Calculated properties

Within SevenNet-l3i5 (machine-learned potential), LuCo₄P₂ (space group P4₂/mnm) is found to have a formation energy from the elements of -0.80 eV atom⁻¹.
Within PBEsol, Ti₆AlSiC₄ (space group P6̄m2) (+2% biaxial strain parallel to (0001)) is found to have a density of states within about 0.4 eV of the Fermi energy of 0.305 states/eV per atom, a strain energy E_s of 11.74 meV atom⁻¹ and a mean in-plane stress (negative in compression) of 7.831 GPa.
ordered Pd₂Ge₀.₅Si₀.₅ (space group P6̄m2) was studied in PBE, where its density of states within about 0.2 eV of the Fermi energy equals 0.520 states/eV per atom.
Within PET-OMat-S (machine-learned potential), HfCu3 (space group P63/mmc) is found to have a B_0 of 129 GPa.
Within revPBE, PbGeSTe (space group Pmm2) is found to have a theoretical band gap of 0.00 eV.
ordered Cd₀.₅Zn₀.₅S (space group P3m1) was studied in Stillinger-Weber (force field), where its average volume per atom equals 22.2 Å3/atom.
Bi₂O₂S (space group I4/mmm) was studied in PBE (remark: without LO-TO splitting), where its top zone-centre optical mode equals 447 cm^-1.
Within MACE-MPA-0+D3(BJ) (machine-learned potential), Ga4TeSe2S (space group P3m1) is found to have a lowest optical phonon frequency at Γ (imaginary shown as negative) of 22.90 cm^-1.